Relaxed structures from a DFT study of an adlayer of PtCp on Pt(111)

They can include metastable forms and reference structures, such as a clean host or a free molecule. Learned potentials proposed many of the starting structures, and made any amorphous part.

A slab (C35H35Pt107), relaxed in rev-vdW-DF2 with the first 50 atoms held:
177
Lattice="13.9799 0 0 -6.99 12.107 0 0 0 27.5" pbc="T T F"
Pt 0 0 6
Pt 2.796 0 6
Pt 5.592 0 6
Pt 8.388 0 6
Pt 11.184 0 6
Pt -1.398 2.421 6
Pt 1.398 2.421 6
Pt 4.194 2.421 6
Pt 6.99 2.421 6
Pt 9.786 2.421 6
Pt -2.796 4.843 6
Pt 0 4.843 6
Pt 2.796 4.843 6
Pt 5.592 4.843 6
Pt 8.388 4.843 6
Pt -4.194 7.264 6
Pt -1.398 7.264 6
Pt 1.398 7.264 6
Pt 4.194 7.264 6
Pt 6.99 7.264 6
Pt -5.592 9.686 6
Pt -2.796 9.686 6
Pt 0 9.686 6
Pt 2.796 9.686 6
Pt 5.592 9.686 6
Pt 0 1.614 8.283
Pt 2.796 1.614 8.283
Pt 5.592 1.614 8.283
Pt 8.388 1.614 8.283
Pt 11.184 1.614 8.283
Pt -1.398 4.036 8.283
Pt 1.398 4.036 8.283
Pt 4.194 4.036 8.283
Pt 6.99 4.036 8.283
Pt 9.786 4.036 8.283
Pt -2.796 6.457 8.283
Pt 0 6.457 8.283
Pt 2.796 6.457 8.283
Pt 5.592 6.457 8.283
Pt 8.388 6.457 8.283
Pt -4.194 8.878 8.283
Pt -1.398 8.878 8.283
Pt 1.398 8.878 8.283
Pt 4.194 8.878 8.283
Pt 6.99 8.878 8.283
Pt -5.592 11.3 8.283
Pt -2.796 11.3 8.283
Pt 0 11.3 8.283
Pt 2.796 11.3 8.283
Pt 5.592 11.3 8.283
Pt 9.787 0.834 10.537
Pt 12.595 0.799 10.543
Pt 8.387 3.237 10.514
Pt 11.211 3.237 10.534
Pt 6.984 5.646 10.545
Pt 9.8 5.66 10.53
Pt -2.783 8.092 10.538
Pt -0.003 8.077 10.543
Pt 5.583 8.074 10.543
Pt 8.381 8.089 10.543
Pt -4.2 10.504 10.535
Pt 4.184 10.477 10.549
Pt 1.406 0.803 10.568
Pt 4.182 0.806 10.594
Pt 6.988 0.794 10.57
Pt 0.053 3.247 10.56
Pt 2.819 3.215 10.594
Pt 5.564 3.218 10.555
Pt -1.373 5.634 10.596
Pt 1.387 5.661 10.604
Pt 4.195 5.655 10.577
Pt 2.777 8.066 10.55
Pt -1.396 10.513 10.602
Pt 1.406 10.503 10.558
Pt 6.96 10.482 10.608
Pt 11.223 0.031 12.777
Pt 7.012 2.442 12.786
Pt -1.424 2.474 12.778
Pt 9.796 2.472 12.826
Pt -2.747 4.925 12.849
Pt 8.349 4.928 12.796
Pt 4.18 7.206 12.836
Pt -4.191 7.288 12.815
Pt -1.408 7.298 12.837
Pt 6.973 7.291 12.829
Pt -0.076 9.738 12.841
Pt 2.77 9.658 12.82
Pt 0.005 0.015 12.918
Pt 8.402 0.066 12.88
Pt 1.416 2.41 12.911
Pt 2.781 4.809 12.873
Pt 5.568 4.853 12.904
Pt 1.369 7.225 12.895
Pt -2.803 9.7 12.895
Pt 5.62 9.704 12.925
Pt 8.367 9.674 12.868
Pt -4.203 12.088 12.898
Pt 5.615 0.088 12.965
Pt 4.196 2.454 13.018
Pt 0.019 4.824 13.072
Pt 9.809 4.13 14.887
Pt -4.26 10.402 14.941
C 5.338 0.724 15.003
Pt -0.146 1.669 14.983
H 10.724 1.661 15.027
C 4.569 2.022 15.047
Pt 7.111 3.873 14.996
Pt 4.17 8.835 15.014
Pt 1.268 8.976 14.953
Pt 2.903 11.244 14.954
C 0.05 4.718 15.193
H -2.237 11.908 15.156
H 3.531 1.938 15.404
H 2.203 5.371 15.448
H -0.464 5.674 15.381
H 5.758 11.7 15.442
H 8.989 6.594 15.503
H -1.125 7.69 15.55
H 4.567 5.85 15.557
H 6.651 7.539 15.623
C 10.96 0.81 15.682
C 1.434 4.652 15.726
C 6.525 0.896 15.783
H -0.833 10.321 15.828
H 7.283 0.127 15.931
C 5.406 2.952 15.883
C -0.644 3.562 15.85
C 12.397 0.474 16.026
H -1.729 3.578 15.991
C 9.005 5.697 16.126
C 4.579 6.793 16.101
C 5.7 7.705 16.128
C -0.439 8.156 16.263
C 6.536 2.171 16.377
C -0.236 9.589 16.369
H 7.302 10.864 16.441
H 4.895 3.702 16.496
C 1.567 3.608 16.598
C 0.289 2.915 16.733
C 7.793 5.103 16.741
H 8.366 8.362 16.666
C -5.65 10.619 16.67
H 2.277 0.543 16.837
C 10.147 0.507 16.817
C 10.16 5.167 16.794
H -2.821 5.608 16.761
C -5.081 9.302 16.761
H 6.901 5.72 16.886
C 3.527 7.362 16.869
C 5.329 8.83 16.937
C -4.597 11.569 16.866
H 9.157 0.932 16.989
H 2.539 6.94 17.028
C -3.681 9.444 16.99
H 2.478 3.333 17.133
H -2.959 8.636 17.084
C -3.382 10.842 17.069
H 5.95 9.671 17.215
H 7.141 2.401 17.25
C 3.971 8.636 17.347
H -2.403 11.27 17.267
C 12.334 0.142 17.463
C 0.075 7.563 17.453
H 0.003 2.353 17.623
C 0.44 9.82 17.621
H 0.081 6.497 17.679
C 11.033 0.102 17.892
C 8.304 4.331 17.879
C 9.675 4.329 17.885
H 3.381 9.331 17.936
H 0.76 10.793 17.991
H 6.203 11.949 18.066
C 0.603 8.585 18.269
H 7.676 3.823 18.61
H 10.315 3.792 18.583
H 3.718 11.92 18.893
H 1.1 8.432 19.227

A slab (C35H35Pt107), relaxed in rev-vdW-DF2 with the first 50 atoms held:
177
Lattice="13.9799 0 0 -6.99 12.107 0 0 0 27.5" pbc="T T F"
Pt 0 0 6
Pt 2.796 0 6
Pt 5.592 0 6
Pt 8.388 0 6
Pt 11.184 0 6
Pt -1.398 2.421 6
Pt 1.398 2.421 6
Pt 4.194 2.421 6
Pt 6.99 2.421 6
Pt 9.786 2.421 6
Pt -2.796 4.843 6
Pt 0 4.843 6
Pt 2.796 4.843 6
Pt 5.592 4.843 6
Pt 8.388 4.843 6
Pt -4.194 7.264 6
Pt -1.398 7.264 6
Pt 1.398 7.264 6
Pt 4.194 7.264 6
Pt 6.99 7.264 6
Pt -5.592 9.686 6
Pt -2.796 9.686 6
Pt 0 9.686 6
Pt 2.796 9.686 6
Pt 5.592 9.686 6
Pt 0 1.614 8.283
Pt 2.796 1.614 8.283
Pt 5.592 1.614 8.283
Pt 8.388 1.614 8.283
Pt 11.184 1.614 8.283
Pt -1.398 4.036 8.283
Pt 1.398 4.036 8.283
Pt 4.194 4.036 8.283
Pt 6.99 4.036 8.283
Pt 9.786 4.036 8.283
Pt -2.796 6.457 8.283
Pt 0 6.457 8.283
Pt 2.796 6.457 8.283
Pt 5.592 6.457 8.283
Pt 8.388 6.457 8.283
Pt -4.194 8.878 8.283
Pt -1.398 8.878 8.283
Pt 1.398 8.878 8.283
Pt 4.194 8.878 8.283
Pt 6.99 8.878 8.283
Pt -5.592 11.3 8.283
Pt -2.796 11.3 8.283
Pt 0 11.3 8.283
Pt 2.796 11.3 8.283
Pt 5.592 11.3 8.283
Pt 1.409 0.797 10.543
Pt 5.582 3.222 10.547
Pt 8.407 3.236 10.52
Pt 7.001 5.649 10.537
Pt 9.812 5.666 10.528
Pt -2.773 8.105 10.543
Pt 0 8.092 10.55
Pt 2.779 8.084 10.542
Pt 5.586 8.084 10.533
Pt 8.39 8.093 10.536
Pt -4.182 10.504 10.534
Pt 4.198 0.811 10.59
Pt 7.004 0.796 10.583
Pt 9.792 0.837 10.558
Pt 12.588 0.806 10.551
Pt 2.818 3.221 10.583
Pt 11.213 3.239 10.552
Pt 0.036 3.255 10.551
Pt -1.375 5.65 10.599
Pt 1.385 5.679 10.602
Pt 4.203 5.663 10.566
Pt -1.387 10.521 10.621
Pt 1.402 10.519 10.556
Pt 4.181 10.495 10.559
Pt 6.966 10.489 10.588
Pt 11.256 0.069 12.831
Pt 1.489 2.448 12.812
Pt -1.418 2.49 12.807
Pt 7.034 2.457 12.791
Pt 8.374 4.94 12.789
Pt 4.19 7.228 12.812
Pt -4.174 7.306 12.81
Pt -1.399 7.323 12.847
Pt 6.989 7.302 12.818
Pt 2.764 9.721 12.813
Pt 8.368 9.678 12.844
Pt 0.018 0.009 12.88
Pt 8.42 0.067 12.927
Pt 9.807 2.468 12.866
Pt -2.734 4.939 12.86
Pt 2.803 4.859 12.864
Pt 5.586 4.888 12.88
Pt 1.381 7.254 12.894
Pt -2.796 9.723 12.926
Pt -0.04 9.749 12.868
Pt 5.618 9.705 12.907
Pt -4.187 12.105 12.872
Pt 5.629 0.107 12.988
Pt 4.235 2.491 12.979
Pt 0.034 4.851 13.049
Pt 0.082 1.703 14.868
Pt 9.812 4.149 14.901
Pt -4.329 10.457 14.931
C 5.309 0.816 15.016
C 4.537 2.111 15.019
Pt 7.105 3.94 14.974
Pt 4.07 8.772 14.963
Pt 1.348 8.868 15.028
Pt 3.047 11.294 14.985
C 0.084 4.724 15.165
H -2.271 12.003 15.171
H 4.591 6.13 15.338
H 3.49 2.034 15.356
H -0.494 5.638 15.374
H 9.071 6.651 15.416
H 2.204 5.489 15.454
H 6.54 7.949 15.499
H -1.236 7.645 15.647
H 10.203 1.836 15.682
C 1.469 4.724 15.706
H 12.342 0.185 15.83
C 6.487 1.019 15.798
C 5.353 3.066 15.845
C -0.55 3.511 15.789
H -1.134 10.318 15.752
H 7.274 0.283 15.944
H -1.636 3.468 15.929
C 9.026 5.772 16.066
C 4.631 6.917 16.095
C 5.703 7.89 16.201
C -0.465 8.217 16.164
C -0.417 9.658 16.229
C 11.414 0.057 16.41
C 10.289 0.972 16.355
C 6.479 2.308 16.373
H 4.843 3.853 16.408
H 7.113 10.782 16.372
C 1.651 3.672 16.558
H 8.333 8.358 16.595
C -5.821 10.608 16.612
C 0.415 2.893 16.655
C 7.76 5.263 16.651
H 6.886 5.92 16.696
C -5.174 9.326 16.711
H 1.99 0.58 16.813
C 10.122 5.221 16.812
H -2.835 5.604 16.803
C -4.827 11.614 16.841
C 0.655 7.71 16.901
H 0.905 6.663 17.045
C -3.793 9.547 16.989
C 0.714 10.03 17.016
H 2.571 3.435 17.094
H -3.042 8.772 17.117
C -3.575 10.96 17.077
H 7.055 2.559 17.258
H 1.032 11.033 17.28
H -2.634 11.453 17.307
C 4.026 6.813 17.394
C 1.392 8.83 17.399
H 0.156 2.281 17.525
C 9.579 0.838 17.589
H 3.193 6.158 17.648
C 5.719 8.337 17.561
C 4.338 11.478 17.676
H 8.7 1.412 17.871
C 8.181 4.538 17.853
C 9.548 4.473 17.924
H 2.311 8.781 17.976
H 6.417 9.054 17.987
H 5.024 10.711 18.022
C 4.702 7.671 18.271
C 3.228 11.971 18.378
H 7.493 4.102 18.577
H 10.13 3.941 18.676
H 4.468 7.819 19.325
H 2.895 11.628 19.358

A slab (C35H35Pt107), relaxed in rev-vdW-DF2 with the first 50 atoms held:
177
Lattice="13.9799 0 0 -6.99 12.107 0 0 0 27.5" pbc="T T F"
Pt 0 0 6
Pt 2.796 0 6
Pt 5.592 0 6
Pt 8.388 0 6
Pt 11.184 0 6
Pt -1.398 2.421 6
Pt 1.398 2.421 6
Pt 4.194 2.421 6
Pt 6.99 2.421 6
Pt 9.786 2.421 6
Pt -2.796 4.843 6
Pt 0 4.843 6
Pt 2.796 4.843 6
Pt 5.592 4.843 6
Pt 8.388 4.843 6
Pt -4.194 7.264 6
Pt -1.398 7.264 6
Pt 1.398 7.264 6
Pt 4.194 7.264 6
Pt 6.99 7.264 6
Pt -5.592 9.686 6
Pt -2.796 9.686 6
Pt 0 9.686 6
Pt 2.796 9.686 6
Pt 5.592 9.686 6
Pt 0 1.614 8.283
Pt 2.796 1.614 8.283
Pt 5.592 1.614 8.283
Pt 8.388 1.614 8.283
Pt 11.184 1.614 8.283
Pt -1.398 4.036 8.283
Pt 1.398 4.036 8.283
Pt 4.194 4.036 8.283
Pt 6.99 4.036 8.283
Pt 9.786 4.036 8.283
Pt -2.796 6.457 8.283
Pt 0 6.457 8.283
Pt 2.796 6.457 8.283
Pt 5.592 6.457 8.283
Pt 8.388 6.457 8.283
Pt -4.194 8.878 8.283
Pt -1.398 8.878 8.283
Pt 1.398 8.878 8.283
Pt 4.194 8.878 8.283
Pt 6.99 8.878 8.283
Pt -5.592 11.3 8.283
Pt -2.796 11.3 8.283
Pt 0 11.3 8.283
Pt 2.796 11.3 8.283
Pt 5.592 11.3 8.283
Pt 1.409 0.807 10.536
Pt 6.975 0.763 10.545
Pt 9.784 0.804 10.534
Pt 8.389 3.21 10.543
Pt 1.371 5.625 10.535
Pt 7.009 5.629 10.546
Pt 4.197 5.655 10.54
Pt 5.625 8.048 10.543
Pt -2.795 8.079 10.542
Pt -0.004 8.057 10.533
Pt 2.817 8.059 10.521
Pt 4.223 10.486 10.529
Pt 4.211 0.8 10.588
Pt 12.598 0.814 10.551
Pt -0.006 3.21 10.618
Pt 2.801 3.232 10.563
Pt 5.578 3.211 10.602
Pt 11.185 3.22 10.552
Pt -1.41 5.613 10.596
Pt 9.815 5.652 10.587
Pt 8.389 8.051 10.575
Pt -4.195 10.513 10.586
Pt -1.423 10.481 10.587
Pt 1.424 10.472 10.574
Pt 7.013 10.466 10.583
Pt 13.972 0.001 12.848
Pt 6.95 2.391 12.823
Pt 9.779 2.376 12.825
Pt 2.792 4.798 12.81
Pt 5.602 4.754 12.845
Pt -1.405 7.241 12.844
Pt 1.328 7.3 12.766
Pt 4.252 7.274 12.773
Pt 2.779 9.673 12.843
Pt 5.679 9.695 12.835
Pt 1.404 12.026 12.831
Pt 4.208 12.07 12.806
Pt 1.344 2.42 12.871
Pt 8.385 4.807 12.852
Pt 7.054 7.228 12.919
Pt 9.821 7.175 12.856
Pt -5.578 9.687 12.915
Pt -2.798 9.656 12.936
Pt -0.032 9.657 12.851
Pt -4.2 12.081 12.877
Pt 4.171 2.388 12.952
Pt 12.564 2.394 12.957
Pt 11.17 4.766 12.974
Pt 0.022 4.851 12.958
Pt -1.373 12.043 12.976
Pt 2.765 6.608 14.828
Pt 8.388 1.544 14.932
Pt 2.626 1.576 14.933
Pt -4.251 8.709 14.93
Pt 4.263 8.961 14.936
Pt 11.025 3.036 15.046
C 0.104 5.049 15.048
Pt 5.484 6.298 14.964
C -1.247 12.051 15.065
H -0.369 4.076 15.242
H -1.711 6.377 15.194
H -2.336 12.103 15.215
H 4.9 11.777 15.4
C -0.671 6.227 15.487
H -0.952 9.862 15.563
C 6.428 1.141 15.657
H 5.907 2.1 15.679
H 7.258 4.331 15.743
C 1.434 5.208 15.71
H 4.583 3.982 15.809
C -0.655 10.891 15.766
H 2.032 4.327 15.921
H 9.201 6.096 15.893
H 2.395 10.947 15.939
C 4.638 10.903 15.998
H -6.418 12.024 16.035
C 0.085 7.02 16.308
C 9.346 7.074 16.346
H 7.269 7.889 16.288
C 3.302 10.465 16.295
C 1.367 0.541 16.437
C 5.129 4.723 16.402
C 6.579 4.853 16.422
C 1.389 6.402 16.514
H 6.624 10.005 16.487
H -3.851 11.266 16.465
H 0.397 2.555 16.644
C 8.313 8.045 16.551
C 5.547 9.968 16.591
C 2.73 0.14 16.675
C 7.313 0.673 16.684
H -0.218 7.974 16.744
C 0.219 11.32 16.723
C 1.277 1.934 16.76
H -2.428 7.164 16.816
C -3.397 7.647 16.796
H 12.556 1.279 16.954
C 11.782 2.038 16.982
H 9.923 0.802 17.113
C 10.378 1.785 17.055
C 9.704 3.047 17.141
C 11.982 3.455 17.062
C 10.694 4.069 17.126
C -5.066 9.206 17.136
C 3.394 9.272 17.08
C 3.453 1.268 17.15
C 2.557 2.376 17.207
H -1.056 3.984 17.162
H 10.515 5.132 17.23
H 8.635 3.211 17.252
C -3.672 8.965 17.271
C 4.786 8.959 17.254
H 4.508 1.289 17.414
H 1.977 6.568 17.419
H -5.577 10.113 17.443
H 0.743 10.688 17.44
H 2.556 8.705 17.472
H 7.608 1.259 17.559
H 2.815 3.37 17.554
C 4.653 5.255 17.66
C 6.932 5.411 17.684
H -2.932 9.655 17.67
H 5.182 8.098 17.789
H 3.611 5.329 17.962
H 7.941 5.618 18.033
C 5.753 5.655 18.422
H 5.712 6.104 19.415

A slab (C40H40Pt108), relaxed in rev-vdW-DF2 with the first 50 atoms held:
188
Lattice="13.9799 0 0 -6.99 12.107 0 0 0 27.5" pbc="T T F"
Pt 0 0 6
Pt 2.796 0 6
Pt 5.592 0 6
Pt 8.388 0 6
Pt 11.184 0 6
Pt -1.398 2.421 6
Pt 1.398 2.421 6
Pt 4.194 2.421 6
Pt 6.99 2.421 6
Pt 9.786 2.421 6
Pt -2.796 4.843 6
Pt 0 4.843 6
Pt 2.796 4.843 6
Pt 5.592 4.843 6
Pt 8.388 4.843 6
Pt -4.194 7.264 6
Pt -1.398 7.264 6
Pt 1.398 7.264 6
Pt 4.194 7.264 6
Pt 6.99 7.264 6
Pt -5.592 9.686 6
Pt -2.796 9.686 6
Pt 0 9.686 6
Pt 2.796 9.686 6
Pt 5.592 9.686 6
Pt 0 1.614 8.283
Pt 2.796 1.614 8.283
Pt 5.592 1.614 8.283
Pt 8.388 1.614 8.283
Pt 11.184 1.614 8.283
Pt -1.398 4.036 8.283
Pt 1.398 4.036 8.283
Pt 4.194 4.036 8.283
Pt 6.99 4.036 8.283
Pt 9.786 4.036 8.283
Pt -2.796 6.457 8.283
Pt 0 6.457 8.283
Pt 2.796 6.457 8.283
Pt 5.592 6.457 8.283
Pt 8.388 6.457 8.283
Pt -4.194 8.878 8.283
Pt -1.398 8.878 8.283
Pt 1.398 8.878 8.283
Pt 4.194 8.878 8.283
Pt 6.99 8.878 8.283
Pt -5.592 11.3 8.283
Pt -2.796 11.3 8.283
Pt 0 11.3 8.283
Pt 2.796 11.3 8.283
Pt 5.592 11.3 8.283
Pt 1.412 0.847 10.545
Pt 6.996 0.819 10.533
Pt 11.176 3.195 10.526
Pt 1.404 5.663 10.533
Pt 4.21 5.65 10.55
Pt 0.019 8.07 10.514
Pt -4.188 10.504 10.51
Pt -1.382 10.5 10.514
Pt 1.459 10.475 10.537
Pt 6.992 10.478 10.547
Pt 4.195 0.837 10.58
Pt 9.834 0.77 10.596
Pt 12.602 0.78 10.609
Pt 0.011 3.225 10.579
Pt 2.814 3.245 10.557
Pt 5.595 3.218 10.638
Pt 8.364 3.2 10.565
Pt -1.396 5.634 10.564
Pt 9.797 5.644 10.571
Pt 6.981 5.655 10.572
Pt -2.791 8.048 10.567
Pt 8.421 8.04 10.581
Pt 2.843 8.076 10.585
Pt 5.614 8.062 10.588
Pt 4.229 10.491 10.587
Pt -5.558 9.683 12.741
Pt 2.84 0.023 12.825
Pt 5.532 0.038 12.806
Pt 0.103 0.051 12.836
Pt 9.746 2.414 12.829
Pt 8.388 4.815 12.809
Pt 11.214 4.787 12.845
Pt 2.765 4.895 12.826
Pt 1.434 7.327 12.84
Pt -2.76 9.691 12.788
Pt 0.048 9.688 12.753
Pt 1.374 12.104 12.754
Pt -1.319 2.427 12.852
Pt 5.65 4.841 12.912
Pt -0.018 4.894 12.891
Pt 4.253 7.206 12.946
Pt -1.354 7.276 12.864
Pt 5.598 9.633 12.926
Pt 1.41 2.543 12.972
Pt 4.141 2.486 13.033
Pt -4.087 7.194 13.023
Pt 7.041 7.258 12.953
Pt 2.865 9.693 12.981
Pt 6.954 2.391 13.069
Pt 4.353 12.101 13.125
Pt 11.181 3.086 14.934
C 4.955 9.934 14.868
Pt -5.501 11.218 14.926
Pt -0.067 11.175 14.881
Pt 9.661 0.811 14.995
C 3.396 2.452 15.016
C 1.91 2.708 14.998
Pt 4.07 5.46 15.045
Pt -0.065 8.399 15.027
C 3.473 9.645 15.024
Pt 1.264 5.847 15.093
H -2.933 6.184 15.094
C -3.78 6.885 15.137
Pt 8.33 8.55 15.074
C 5.055 11.401 15.141
C 6.915 2.151 15.168
H 3.611 1.408 15.283
H 3.163 8.632 15.319
H 6.045 11.842 15.306
H 1.336 1.835 15.362
H 6.334 3.063 15.358
H 8.41 5.51 15.421
H 5.632 9.301 15.476
H 6.221 6.585 15.628
H -2.797 8.888 15.582
C 6.258 0.91 15.72
C 8.92 6.422 15.733
H 5.175 0.835 15.778
C -3.611 8.196 15.813
C 8.232 2.202 15.87
C 3.982 3.448 15.943
C 1.654 3.923 15.873
C 2.973 10.705 15.908
H 8.76 3.15 16.009
H -1.271 4.93 15.978
C 3.977 11.701 16.108
C 5.574 6.178 16.421
H -0.645 2.35 16.451
H 4.906 3.254 16.48
C -1.914 4.225 16.507
C 2.951 4.241 16.514
H 0.813 3.772 16.558
H 2.111 10.55 16.551
C 7.115 0.289 16.686
C 8.355 1.098 16.763
C -1.546 2.85 16.797
H -1.596 6.958 16.771
C -0.56 7.288 16.802
C 8.56 7.21 16.864
C -4.504 8.306 16.933
H 11.155 0.111 17.049
H 6.759 4.311 16.986
H 4.465 8.067 17.022
H -3.211 10.899 17.05
C -5.449 11.394 17.043
C 0.556 6.346 17.058
C -0.138 8.601 17.202
C 6.148 5.151 17.312
C 4.955 7.149 17.338
H -5.936 10.446 17.314
C -4.009 11.593 17.315
C 11.018 4.572 17.435
H 3.036 4.72 17.491
H 0.301 5.389 17.53
H 10.52 5.534 17.503
H -0.818 9.415 17.459
H -0.23 11.827 17.549
C 0.888 0.482 17.582
H -0.19 0.61 17.63
H 9.003 1.101 17.641
H 7.743 7.007 17.553
C 1.599 7.16 17.7
H -4.472 9.07 17.704
C 1.202 8.465 17.769
C 3.143 0.715 17.911
C 11.651 2.433 17.923
H 2.555 6.776 18.046
C 1.844 1.323 18.094
H 4.092 1.169 18.196
H 1.785 9.281 18.194
C 10.792 3.478 18.29
H 11.729 1.473 18.432
H 1.664 2.285 18.575
C 5.825 5.449 18.607
C 5.084 6.699 18.625
H 10.056 3.449 19.093
H 6.092 4.866 19.488
H 4.701 7.187 19.522

A slab (C40H40Pt108), relaxed in rev-vdW-DF2 with the first 50 atoms held:
188
Lattice="13.9799 0 0 -6.99 12.107 0 0 0 27.5" pbc="T T F"
Pt 0 0 6
Pt 2.796 0 6
Pt 5.592 0 6
Pt 8.388 0 6
Pt 11.184 0 6
Pt -1.398 2.421 6
Pt 1.398 2.421 6
Pt 4.194 2.421 6
Pt 6.99 2.421 6
Pt 9.786 2.421 6
Pt -2.796 4.843 6
Pt 0 4.843 6
Pt 2.796 4.843 6
Pt 5.592 4.843 6
Pt 8.388 4.843 6
Pt -4.194 7.264 6
Pt -1.398 7.264 6
Pt 1.398 7.264 6
Pt 4.194 7.264 6
Pt 6.99 7.264 6
Pt -5.592 9.686 6
Pt -2.796 9.686 6
Pt 0 9.686 6
Pt 2.796 9.686 6
Pt 5.592 9.686 6
Pt 0 1.614 8.283
Pt 2.796 1.614 8.283
Pt 5.592 1.614 8.283
Pt 8.388 1.614 8.283
Pt 11.184 1.614 8.283
Pt -1.398 4.036 8.283
Pt 1.398 4.036 8.283
Pt 4.194 4.036 8.283
Pt 6.99 4.036 8.283
Pt 9.786 4.036 8.283
Pt -2.796 6.457 8.283
Pt 0 6.457 8.283
Pt 2.796 6.457 8.283
Pt 5.592 6.457 8.283
Pt 8.388 6.457 8.283
Pt -4.194 8.878 8.283
Pt -1.398 8.878 8.283
Pt 1.398 8.878 8.283
Pt 4.194 8.878 8.283
Pt 6.99 8.878 8.283
Pt -5.592 11.3 8.283
Pt -2.796 11.3 8.283
Pt 0 11.3 8.283
Pt 2.796 11.3 8.283
Pt 5.592 11.3 8.283
Pt 7 0.81 10.544
Pt 11.181 3.199 10.509
Pt 1.408 5.66 10.532
Pt 0.019 8.068 10.508
Pt -4.185 10.507 10.511
Pt -1.382 10.499 10.512
Pt 7.002 10.484 10.539
Pt 1.399 0.841 10.556
Pt 4.185 0.835 10.579
Pt 9.825 0.77 10.598
Pt 12.593 0.77 10.608
Pt 0.01 3.219 10.575
Pt 2.807 3.237 10.56
Pt 5.585 3.205 10.642
Pt 8.345 3.207 10.551
Pt -1.391 5.635 10.55
Pt 4.204 5.644 10.551
Pt 9.791 5.648 10.565
Pt 6.973 5.652 10.571
Pt 8.421 8.042 10.584
Pt -2.797 8.051 10.564
Pt 2.846 8.084 10.61
Pt 5.617 8.058 10.581
Pt 1.464 10.465 10.569
Pt 4.22 10.48 10.596
Pt 2.812 0.019 12.835
Pt 5.512 0.043 12.794
Pt -1.348 2.417 12.831
Pt 9.734 2.461 12.781
Pt -2.769 4.81 12.818
Pt 8.379 4.822 12.81
Pt 2.743 4.871 12.834
Pt -1.369 7.256 12.844
Pt 1.413 7.309 12.84
Pt -5.545 9.68 12.751
Pt -2.768 9.692 12.793
Pt 0.02 9.661 12.754
Pt 1.364 12.091 12.781
Pt 0.063 0.043 12.87
Pt 5.654 4.816 12.91
Pt -0.027 4.877 12.886
Pt 4.261 7.158 12.918
Pt 5.655 9.655 12.874
Pt 1.384 2.522 12.98
Pt -4.09 7.195 13.037
Pt 7.051 7.252 12.954
Pt 6.945 2.379 13.089
Pt 4.118 2.476 13.051
Pt 2.846 9.668 13.085
Pt 4.298 12.075 13.097
Pt 9.61 0.931 14.948
Pt 11.166 3.146 14.894
C 5.165 9.865 14.875
Pt -0.16 11.143 14.871
Pt -5.538 11.207 14.943
C 3.359 2.429 15.034
C 1.874 2.691 15.008
Pt 4.075 5.401 15.042
Pt -0.194 8.361 15.027
C 3.886 9.122 14.974
Pt 1.243 5.837 15.097
H -2.899 6.187 15.102
Pt 8.345 8.528 15.086
C 4.799 11.306 15.09
C 6.86 2.125 15.198
C -3.756 6.875 15.152
H 3.833 8.045 15.165
H 3.57 1.382 15.289
C 2.839 10.018 15.31
H 1.298 1.82 15.374
H 6.263 3.03 15.364
H 8.455 5.474 15.432
H 6.022 9.483 15.46
H 5.578 11.959 15.496
H -2.799 8.891 15.601
C 6.208 0.876 15.738
C 8.955 6.39 15.749
H 6.192 6.597 15.66
H 1.878 9.676 15.693
C 3.449 11.31 15.733
H 5.126 0.809 15.821
C -3.604 8.188 15.83
C 8.175 2.181 15.901
C 1.617 3.91 15.879
C 3.943 3.418 15.97
H 8.673 3.137 16.092
H -1.238 4.88 16.143
H -0.699 2.238 16.317
C 5.573 6.133 16.446
H 4.855 3.215 16.523
C 2.911 4.225 16.524
H 0.771 3.765 16.558
C -1.902 4.139 16.585
C 7.088 0.228 16.669
C 8.329 1.03 16.741
C 12.368 2.719 16.664
H -1.616 6.867 16.833
C -0.596 7.247 16.832
H 3.447 11.428 16.832
H 6.798 4.259 16.86
C 8.58 7.173 16.877
C -4.501 8.284 16.95
C 0.573 6.365 17.071
H -3.267 10.887 17.056
C -5.509 11.361 17.06
H 4.483 7.982 17.208
C -0.233 8.585 17.203
C 6.189 5.068 17.257
H -5.984 10.408 17.332
C -4.069 11.575 17.321
C 4.972 7.038 17.442
C 11.008 4.395 17.506
H 2.993 4.72 17.495
H -0.945 9.368 17.467
H -0.24 11.753 17.53
C 0.82 0.445 17.599
H 8.982 1.003 17.613
H 0.381 5.411 17.576
H 7.761 6.96 17.56
H -0.258 0.563 17.66
C 11.488 2.167 17.666
H 10.546 5.363 17.689
C 1.594 7.245 17.662
C 1.131 8.529 17.724
H -4.482 9.047 17.722
C 3.075 0.701 17.91
H 11.467 1.122 17.971
H 2.578 6.909 17.977
C 1.772 1.297 18.1
H 1.687 9.394 18.088
H 4.022 1.164 18.189
C 10.68 3.192 18.169
H 1.587 2.259 18.579
C 5.895 5.273 18.576
C 5.14 6.508 18.694
H 9.894 3.08 18.915
H 6.191 4.635 19.41
H 4.78 6.937 19.629
